crystal; symmetry; case; method; shortest distance between the two Br atoms [Å]
BrO₉V₄; P1; well-separated dopants; PBEsol; 3.591
Br₂Ga₂₁In₃S₁₂Te₁₀; P3; well-separated dopants; rVV10; 6.742